r²SCAN gives Ir5Zn2SiB2 (P4/mbm) a magnetic moment per atom of 0.00 Bohr magnetons per atom.
r²SCAN predicts that HfCoH2 (Pnma) has a magnetic moment per atom of 0.25 Bohr magnetons per atom.
r²SCAN predicts that Hf2Sn2C (P63/mmc) has a magnetic moment per atom of 0.00 Bohr magnetons per atom.
r2SCAN+rVV10 gives Na2Ba4C12H7 (P3m1) a magnetic moment per atom of 0.00 Bohr magnetons per atom.
r2SCAN+U predicts that MoO2 (Pbcn) has a magnetic moment per atom of 0.67 Bohr magnetons per atom.
r²SCAN gives Cu12Ga (R-3) a magnetic moment per atom of 0.00 Bohr magnetons per atom.
r2SCAN+rVV10 gives LaO (P3m1) (remark: the magnetic order is undecided) a magnetic moment per atom of 0.04 Bohr magnetons per atom.
r2SCAN+rVV10 gives Sn2SF2 (I4/mmm) a magnetic moment per atom of 0.00 Bohr magnetons per atom.
r²SCAN predicts that La4ThO5Te3 (P4/nmm) has a magnetic moment per atom of 0.00 Bohr magnetons per atom.
r2SCAN+U+rVV10 predicts that CoCrO4 (R-3) has a magnetic moment per atom of 0.00 Bohr magnetons per atom.
r²SCAN predicts that Mg9Ge2S8 (R3m) has a magnetic moment per atom of 0.00 Bohr magnetons per atom.
r²SCAN gives Zr8ON10 (R-3m) a magnetic moment per atom of 0.00 Bohr magnetons per atom.
r²SCAN predicts that Rb2LiVO4 (Cmc2_1) has a magnetic moment per atom of 0.00 Bohr magnetons per atom.
r²SCAN gives MgW2CN2 (P63/mmc) a magnetic moment per atom of 0.00 Bohr magnetons per atom.
r²SCAN predicts that RhPbBi (Fmmm) has a magnetic moment per atom of 0.00 Bohr magnetons per atom.
GGA-PBEsol predicts that Y4Sb3O (P4/nmm) has a magnetic moment per atom of 0.00 Bohr magnetons per atom.
r²SCAN predicts that Ba12SrO6(O2)7 (I4/mmm) has a magnetic moment per atom of 0.00 Bohr magnetons per atom.
r2SCAN+rVV10 predicts that LiGdHg30Se8S24 (P1) (remark: the magnetic order is undecided) has a magnetic moment per atom of 0.11 Bohr magnetons per atom.
HSE predicts that BaI2 (Fm-3m) has a magnetic moment per atom of 0.00 Bohr magnetons per atom.
r2SCAN+rVV10 gives AgZnAlTe3 (C222_1) a magnetic moment per atom of 0.00 Bohr magnetons per atom.
r²SCAN gives Ce4NiSb4 (I-42m) (remark: the magnetic order is undecided) a magnetic moment per atom of 0.43 Bohr magnetons per atom.
r²SCAN predicts that Ir15Ga16 (R-3m) has a magnetic moment per atom of 0.00 Bohr magnetons per atom.
r2SCAN+rVV10 gives NaThMg2P2N (P4/nmm) a magnetic moment per atom of 0.00 Bohr magnetons per atom.
r2SCAN+rVV10 predicts that PbHgS2 (Fd-3m) has a magnetic moment per atom of 0.00 Bohr magnetons per atom.